Computed values

With BEEF-vdW, we obtain for a (0 1 0)-oriented Nb5Al surface (space group Cmmm, no. 65) (20.4 Å film) (remark: doubtful: it includes the strain energy of another functional's geometry) a specific surface energy of 2.52 J/m^2.

Calculations on the (110) surface of Nb4Mn5Al (space group P4/mmm) (6.4 Å film) with HSE (remark: doubtful: it includes the strain energy of another functional's geometry) yield a specific surface energy of 1.25 J/m^2.

With r²SCAN+rVV10, we obtain for a (0 1 0)-oriented SrBiO2Br surface (space group P2_1/m, no. 11) (10.6 Å film) a specific surface energy of 0.65 J/m^2.

Calculations on a (1 0 0)-oriented Cs3AgF4 surface (space group Immm, no. 71) (6.0 Å film) with HISS (remark: doubtful: it includes the strain energy of another functional's geometry) yield a specific surface energy of 0.32 J/m^2.